Simulation summary

When GdBO3 (C2/c) (transition: Néel) is calculated with r2SCAN fit to orders, the Weiss temperature θ from a fit to spin-configuration energies is -9 K. When inverse spinel nickel ferrite (Imma) (transition: Curie) is calculated with r2SCAN+U fit to orders, the Weiss temperature θ from a fit to spin-configuration energies is -950 K, the magnon bandwidth W from a fit to the energies of magnetic configurations is 129 meV and the spin-wave stiffness D from energy mapping is 1283 meV Å².